Task: estimate the PBEsol result for diffusion of the Sc self-interstitial along the Σ3 (112)[1-10] symmetric tilt grain boundary in L12 Al3Sc (remark: not checked against measurements; a path might leave an antisite behind; may depend on the cell's width; the defect's lowest form includes an antisite, and might come apart).
Answer: lowest activation energy for migration along the boundary minus that in the bulk 1.57 eV and migration barrier in the easiest direction minus the bulk's, plus the segregation energy -1.78 eV

Q: What does PBEsol give for diffusion of the pair of substitutional S and a vacancy on Al sites along the Σ3 (111)[1-10] symmetric tilt grain boundary in CsCl-type RuAl (remark: not checked against measurements; a path might leave an antisite behind; the defect's lowest form includes an antisite, and might come apart; not relaxed in its magnetic state; a lower path may exist)?
A: The lowest activation energy for migration along the boundary minus that in the bulk is -1.05 eV and the migration barrier in the easiest direction minus the bulk's, plus the segregation energy is -2.67 eV.

Task: estimate the r2SCAN result for diffusion of the interstitial F along the coincidence interface of Si-terminated CoSi2(111) with β-Si3N4(0001) (surface cell ratio 4:1, misorientation 0°, ε1 = -1.2% and ε2 = -1.2% in Si3N4) (remark: this method missed its lab check; an idealized interface; some host atoms leave their sites in the lowest form; depends on the coverage, as the cell is narrow).
Answer: lowest activation energy for migration along the boundary minus that in the bulk -0.09 eV and migration barrier in the easiest direction minus the bulk's, plus the segregation energy -1.91 eV